DFT results

| Formula | Symmetry | Case | Theory | Remark | Result |
|---|---|---|---|---|---|
| a-SiO2 (4.1 OH/nm²) | - | reaction O-H* + Hf(NMe2)4 → O-Hf(NMe2)3* + HNMe2 (Hf(NMe2)4 = tetrakis(dimethylamido)hafnium) at a full inhibitor layer of pivalic acid (bound by tBuCOOH + OH* → C5H9O2* + H2O; 2.8 per nm²), simulation cell cross-section 1.45 nm² | optB88-vdW//r²SCAN+rVV10 | not checked against measurements; an unconfirmed saddle; one patch of a glass that a learned potential made; the slab has a lower form | transition-state energy (relative to the separated reactants) -0.66 eV; activation barrier (from the adsorbed state) 0.48 eV |
| C | Fd-3m | interstitial N, charge +1, no free-carrier scattering, 1e20 defects/cm³ | PBEsol (partly with r²SCAN force constants) + T-matrix and Boltzmann transport | the same calculation in r2SCAN missed its lab check on dopants that give free carriers; from a small supercell, whose images affect the defect strongly; the force constants are rough | lattice thermal conductivity at 300 K (with only the defect's force-constant change, as if it had no mass) 732 W/(m K) |
| RuAl | Pm-3m, cubic | [011]-oriented step edge on the aluminum-terminated (100) face, unreconstructed, one layer high, from the vicinal (3 -1 1) surface with terraces 6.3 Å wide, third lowest-energy edge termination in PBEsol at midway chemical potentials, whose least coordinated atom is Al with 7 neighbours, with 1 fewer Al atom per period than the crystal and its terraces would have, for the Al atom with 7 neighbours within 3.09 Å | DFT-PBEsol | - | outward displacement from the bulk site (normal to the vicinal surface) -0.16 Å; mean change in its bond lengths from the bulk -2.8 % |
| unsupported (011) nanosheet comprising 6 cationic layers of orthorhombic Pca21-HfO2 | - | polar direction c, 37 Å² surface cell with 1 H⁺ attached to the negative face and 1 OH⁻ to the positive face | PBEsol on r²SCAN+rVV10 geometries | not checked against measurements | surface energy (mean of both faces, relative to the crystal and free H2O at 0 K) 1.15 J/m²; energy relative to the bulk monoclinic (P21/c) phase and free H2O at 0 K 504.5 meV per cation; energy of the crystal that it was cut from relative to the bulk monoclinic (P21/c) phase 60.0 meV per cation; energy change from the bare film (per pair of charges put on the faces, taking up H2O, negative if favorable) -3.194 eV |